Simulation summary

Within HSE, a Si atom (bonded to 1 H at 1.46 Å and 3 O at 1.62 to 1.64 Å; bonded to the added H; 1.9 Å into the amorphous SiO2 from the interface) at a regular Si-Si bond with added H (charge 0; spin moment 1 μB; 0.5 Å into the Si from the interface) in a stack of SiO2 on Si(001) (model 3) (remark: one small model of the interface; the passivant doesn't stay bonded at the defect; the named bond stays whole, and another breaks) is found to have an intrinsic-atomic-orbital (IAO) charge of Si (ground state) of 1.59 e.

A Si atom (bonded to 3 C at 1.89 to 1.90 Å and 1 Si at 2.45 Å; 1.5 Å from the defect's centre; 0.7 Å into the 4H-SiC from the interface at the Si face (0001) of 4H-SiC) at an O vacancy (charge 0; 0.9 Å into the amorphous SiO2 from the interface at the Si face (0001) of 4H-SiC) in a stack of nitrogen-containing SiO2 on the ±(0001) surfaces of 4H-SiC was studied in HSE (remark: one small model of the interface), where its intrinsic-atomic-orbital (IAO) charge of Si (ground state) equals 0.70 e.